First-principles data

monoclinic Sn8InZn7Cu16NTe7Se24 (space group Cm, #8) by HSEsol => heat of formation -0.42 eV/atom
hexagonal Pd6TiHf (space group P63/mmc, #194) by r²SCAN => heat of formation -0.76 eV/atom
tetragonal BeCuO2 (space group P42/mmc, #131) by r2SCAN+U => heat of formation -1.90 eV/atom
ordered inverse spinel SnZn2O4 (space group P4122, #91) by r2SCAN+rVV10 => heat of formation -1.79 eV/atom